Computed values

We ran DD-PBE0 on HSE06 geometries on a tin–vacancy defect pair ($\mathrm{Sn_{Si}}$–$\mathrm{Va_{O}}$) in α-quartz SiO$_{2}$ [P3$_{2}$21] (charge +1, spin 1/2, about C1 symmetry) (remark: this charge is never the stable one) and found that its integrated spin density summed over all O sites is 0.34 electrons, its integrated spin density summed over all Si sites is 0.01 electrons and its integrated spin density summed over all Sn sites is 0.65 electrons.